First-principles data

| crystal | space group | system | method | result |
|---|---|---|---|---|
| SrPd2GaAl | P4/nmm | (001) facet, half a layer of Sr termination above Pd | r2SCAN | E_vac − EF 2.61 eV |
| beta-FeSi2 | - | (001) facet, 2 Si termination above 2 Fe, from the bulk band edges | r2SCAN | conduction band minimum below the vacuum level 3.97 eV |
| Pd4B | C2/c | (010) facet, 2 Pd termination above B | r2SCAN | E_vac − EF 4.44 eV |
| Cd2(SO4)(OH)2 | C2/c | nitrogen atom occupying an oxygen lattice site (N_O), crystallographic site 8f, atomic coordinates (0.11, 0.42, 0.41) | HSE06 | transition level ε(+1/0) measured from the VBM 0.77 eV; transition level ε(+1/0) measured down from the CBM 3.80 eV; transition level ε(0/−1) measured from the VBM 2.34 eV; transition level ε(0/−1) measured down from the CBM 2.24 eV |